compound; space group; theory; result
C16H22N4NiO10S2; P-1; r²SCAN+rVV10; Ni local moment 1.68 Bohr magnetons
Co3Si; Cmcm; DFT-r2SCAN; Si local moment -0.05 Bohr magnetons